With PBEsol, we obtain for a (100)-oriented SrMoO₄ surface [Cmcm, orthorhombic] (slab thickness = 3.8 Å) a surface energy σ of 0.29 J/m². Calculations on a (11-20)-oriented BaSrTe₂ surface [R3m, rhombohedral] (slab thickness = 7.0 Å) with HISS yield a computed min. direct gap of 2.643 eV. Calculations on K₂Ni₄Te₃Se [Amm2, orthorhombic] with LDA yield an electronic DOS in a window of about ±0.4 eV centered on the Fermi energy of 0.922 states/eV per atom. With HSE06, we obtain for neutral interstitial hydrogen in Cd₂SSe [R3m, rhombohedral] (pure-element reservoirs, 48-atom supercell) (remark: doubtful: it includes the strain energy of another functional's geometry) a defect formation energy of 1.93 eV.